First-principles data

Task: estimate the GW (G0W0@r²SCAN) result for Al4C2SSe [No. 82].
Answer: computed bandgap 2.5 eV

Q: What does hybrid DFT (HSE06) give for Lu6AlGaN2 [Fm-3m]?
A: The volume per atom is 20 Å3/atom.

Q: What does DFT (r2SCAN) give for VLiTe2 [No. 194] (+2% biaxial strain in the (0001) plane, other dimensions held) (remark: without LO-TO splitting)?
A: The ω_max(Γ) is 312 cm-1.

Q: What does r²SCAN+SOC give for NbTa2VC2 [Pm]?
A: The ΔH_f is -0.6 eV atom⁻¹.